At the HSE06+D3(BJ) level, a terminal O atom attached to only one Hf near the a-HfO2/monolayer MoS2 heterointerface (2.0 angstroms inside the HfO2 (amorphous) from interface 1) (remark: one site in one model; shallow levels aren't counted) shows an equilibrium charge state at EF = E_VBM of monolayer MoS2 of 1 e and a lowest-energy charge state when the Fermi level is at the conduction band edge of the MoS2 monolayer of -1 e.